DFT results

Q: What does r2SCAN give for a •N≡Ga3 center near the interface of Al2O3 on GaN(0001) (1.0 Å into the GaN from interface 2, the N face, (000-1), of GaN against Al2O3, total charge +1, reaction: among the atoms of N-H + H on an anion, a step that breaks N-H, O-H, Al-O, Al-O and Al-O and forms N-H, O-Al and O-H) (remark: one path at one site in one model; a more direct path may be much lower; more than one step, with one saddle converged; not checked against measurements)?
A: The energy of the transition structure minus the summed energies of a lone neutral dangling bond, a gas-phase H2 molecule and a hole at the GaN VB maximum is -1.94 eV.